Crystal & Space group & System & Functional & Remark & Bulk modulus B$_{0}$ [GPa] \\
\hline
Cu2SnBi & P3m1 & - & PET-OMat-S (machine-learned potential) & - & 68 \\
monoclinic Ga$_{2}$IBr & C2/m & - & PET-MAD-S 1.6+D3(BJ) (machine-learned potential) & - & 16 \\
rhombohedral TaNb$_{2}$N$_{3}$ & R32 & - & PET-MAD-S 1.6 (machine-learned potential) & - & 260 \\
triclinic ZnCu$_{2}$In$_{2}$S$_{5}$ & P1 & - & PET-OMAD-S (machine-learned potential) & - & 72 \\
monoclinic NiAl$_{2}$Se$_{4}$ & C2/m & - & SevenNet-l3i5 (machine-learned potential) & not the ground state & 77 \\
tetragonal MgCo$_{2}$Pb & P4/mmm & - & PBEsol & - & 128 \\
GdAG garnet & - & - & PET-OMat-S (machine-learned potential) & - & 166 \\
trigonal VCrGaC & P3m1 & P3m1 order with 33% unlike pairs & MACE-MPA-0 (machine-learned potential) & - & 185 \\
orthorhombic TaV$_{2}$C$_{2}$ & Cmc2$_{1}$ & - & SevenNet-l3i5 (machine-learned potential) & - & 275 \\
monoclinic TiMo$_{3}$As$_{8}$ & Pm & - & PET-MAD-S 1.6 (machine-learned potential) & - & 119 \\
CdZn3S2Se2 & Pmm2 & - & PET-MAD-S 1.6 (machine-learned potential) & - & 64 \\
C22H15F2O6P & P1 & - & rVV10 & - & 11 \\
WRu3CoSi5 & P4mm & - & PET-OMat-S (machine-learned potential) & - & 229 \\
cubic BeCu$_{3}$Te$_{4}$ & P$\bar{4}$3m & - & HSE03+SOC & - & 56 \\
rhombohedral Sr$_{2}$AuAl & R3m & - & MACE-MPA-0 (machine-learned potential) & - & 19 \\
rhombohedral BaZrN$_{2}$ & R$\bar{3}$m & - & PBEsol & - & 150 \\
Bi4Ga4Se8TeS3 & Pm & - & PET-MAD-S 1.6+D3(BJ) (machine-learned potential) & - & 33 \\
FePb2SeTe2 & C2/m & - & MACE-MPA-0 (machine-learned potential) & - & 41 \\
δ-SnAu & - & - & r2SCAN & - & 87 \\
MgCoPb & P4/nmm & - & vdW-DF2 & - & 51 \\
trigonal YbZn$_{2}$P$_{2}$ & P$\bar{3}$m1 & - & r2SCAN & - & 79 \\
orthorhombic ZnHg$_{4}$S$_{2}$Se$_{3}$ & Imm2 & - & Stillinger-Weber (force field) & - & 60 \\
trigonal NbTi$_{2}$SnS$_{8}$ & P3m1 & - & rVV10 & - & 41 \\
cubic CaLa$_{2}$O$_{4}$ & Fd$\bar{3}$m & - & PBEsol & - & 97 \\